Calculated properties

Crystal	Space group	Case	Theory	Remark	A$_{iso}$(¹²⁵Te) [MHz]	Anisotropic ¹²⁵Te hyperfine constant b (A∥ = a + 2b) [MHz]
diamond cubic Si	Fd-3m	Al on Si's site next to Te on Si's site, charge 0, spin 1/2, about C3v symmetry, nucleus: Te with 3 Si at 2.62 Å and 1 Al at 2.69 Å, part of the defect, 2.62 Å from the atom with the most spin	DD-PBE0 on HSE06 geometries	the cell is far too small for this state; the isotropic part lacks core polarization	-2224	-27.1